* an O dangling bond (backed by one Si) near the interface of SiO2 on Si(111), 4.2 Å into the amorphous SiO2 from interface 1: HSE06 hybrid DFT (remark: one site in one model; the defect moves or rebonds away from this site; its rebonding leaves an atom further out short of a bond; this method missed its lab check) E(+1/0) − EV, with EV of Si 0.22 eV, EC − Et (+1/0, Si) 0.90 eV, trap energy ET − EV for the +1/0 transition, with respect to the a-SiO2 valence band 3.77 eV, trap depth below the conduction band of amorphous SiO2, +1/0 transition 3.70 eV
* Si vacancy with added H near the interface of HfO2 on Si(001), depth 3.1 Å in the Si, upper (001) face against HfO2, interface 1: r2SCAN meta-GGA (remark: one site in one model; a metastable level in HSE06; the passivant doesn't stay bonded at the defect; includes a wider rearrangement of the stack; the defect moves or rebonds away from this site; its depth differs with its charge; the same calculation in HSE06 missed its lab check) E(+1/0) − EV, with EV of Si 0.30 eV
* interstitial H near the interface of HfO2/SiO2 on Si(001), interface 4, a-SiO2 on the lower Si(001) face, 0.5 Å into the SiO2, charge +1: bonded to 1 O, charge -1: bonded to 1 Si: r2SCAN meta-GGA (remark: one site in one model; a metastable level in HSE06; its rebonding leaves an atom further out short of a bond; its depth differs with its charge; the same calculation in HSE06 missed its lab check) E(+1/0) − EV, with EV of Si 0.72 eV
* Si vacancy near the Si4O5N2/Si(001) interface, 3.3 Å into the Si from interface 2, at a site bonded to 4 Si: r2SCAN meta-GGA (remark: one site in one model; includes a wider rearrangement of the stack; the carrier is trapped on other atoms nearby; its rebonding leaves an atom further out short of a bond; not converged with the cell's size; a broken-symmetry spin state; the same calculation in HSE06 missed its lab check) E(+1/0) − EV, with EV of Si 0.09 eV
* Si vacancy near the Si2N2O/Si(001) interface, 0.9 Å on the Si side of interface 1, site with 2 N and 2 Si bonded neighbours: HISS (remark: one site in one model; a nearby site is lower; a lower state of another sort isn't counted; includes a wider rearrangement of the stack; the carrier is trapped on other atoms nearby; its rebonding leaves an atom further out short of a bond; the same calculation in HSE06 missed its lab check) E(+2/+1) − EV, with EV of Si 0.34 eV, E(+1/0) − EV, with EV of Si 0.63 eV, E(0/-1) − EV, with EV of Si 1.16 eV
* O vacancy with added 2 H near the interface of Hf0.5Zr0.5O2/SiO2 on Si(001), interface 2, first SiO2/Hf0.5Zr0.5O2 contact, 0.1 Å inside a-Hf0.5Zr0.5O2: r2SCAN meta-GGA (remark: one site in one model; one charge is only metastable; includes a wider rearrangement of the stack; its depth differs with its charge; the same calculation in HSE06 missed its lab check) E(+2/+1) − EV, with EV of Si 1.56 eV, E(+1/0) − EV, with EV of Si -1.57 eV
* Si vacancy near the Si3N4/Si(001) interface, distance from interface 1 into the Si: 1.2 Å: HSE06 hybrid DFT (remark: one site in one model; includes a wider rearrangement of the stack; the carrier is trapped on other atoms nearby; this method missed its lab check) E(-1/-2) − EV, with EV of Si 1.02 eV
* Si vacancy near the Al2O3/Si(001) interface, 8.6 Å into the Si from interface 2, the lower (001) face of Si against Al2O3, at a site bonded to 4 Si: TASK (remark: one site in one model; a broken-symmetry spin state; the same calculation in HSE06 missed its lab check) E(0/-1) − EV, with EV of Si 0.52 eV
* silicon vacancy near the interface of ZrO2/SiO2 on the (001) surface of Si, 7.2 Å inside the Si from Si/SiO2 interface 1 (top (001) face of Si), site with 4 bonds to Si: HISS (remark: one site in one model; a nearby site is lower; a lower state of another sort isn't counted; the same calculation in HSE06 missed its lab check) E(+1/0) − EV, with EV of Si 0.58 eV